DFT results

According to RPBE, Mn substituting for Al at the Σ3 (111)[1-10] symmetric tilt grain boundary in CsCl-type RhAl (one solute atom per 0.61 nm²) (remark: not checked against measurements) has an impurity segregation energy at the most favourable site with respect to a substitutional lattice site in bulk RhAl (negative = exothermic) of 0.02 eV.